Computed values

According to r2SCAN+rVV10, Ga2 Ge1 Mg1 P4 (I4̄) has a rigidity modulus of 44 GPa and a Young's modulus of 113 GPa.

At the r²SCAN level, B2 Na1 O6 Ta1 (R3̄) shows a rigidity modulus of 44 GPa and a Young's modulus of 108 GPa.

At the r2SCAN+rVV10 level, Dy2 H2 N1 (P3̄m1) shows a rigidity modulus of 84 GPa and a Young's modulus of 206 GPa.

According to r²SCAN, SrScGaSiO6 (P21/c) has a rigidity modulus of 65 GPa and a Young's modulus of 165 GPa.